Computed values

DFT (r2SCAN) predicts that TiRuIrPt in Pmmm has a formation energy from the elements of -0.70 eV/atom.
rVV10 predicts that Bi₄Sb₂Se₃ in P3̄m1 has a lowest optical phonon frequency at Γ (imaginary shown as negative) of -39.99 cm^-1.
PET-OMat-S (machine-learned potential) predicts that Y2GaSi2 in P4/mbm has a Voigt–Reuss–Hill shear modulus of 43.75 GPa, an aggregate Young's modulus Y (VRH) of 111.4 GPa, a c11 of 100.3 GPa, a c12 of 72.55 GPa, a c13 of 56.57 GPa and a c33 of 177.2 GPa.
DFT (PBEsol) predicts that BaCa₂S₃ in Immm has a polycrystalline shear wave velocity of 2.741 km s⁻¹ and a Debye temperature derived from elastic moduli of 304.8 K.
AM05 gives ZrIrZnIn in F4̄3m (under uniaxial strain of +2% in the [110] direction) an average DOS within approximately ±0.2 eV of the Fermi level of 0.212 states/eV per atom and a mean Fermi speed of 2.528 10⁵ m/s.
hybrid DFT (HSE06) predicts that InGa₃Al₂As₆ in Cm has a cell volume per atom of 23.8 A^3/atom.
revTPSS gives ordered Ba₀.₅Ca₀.₅I₂ in Cmmm a calculated VBM–CBM gap of 3.51 eV.
DFT (PBEsol) gives CsO₃I in R3m a Voigt–Reuss–Hill shear modulus of 14.77 GPa, an aggregate Young's modulus Y (VRH) of 36.72 GPa, a c11 of 49.44 GPa, a c12 of 15.34 GPa, a c13 of 11.52 GPa and a c33 of 40.52 GPa.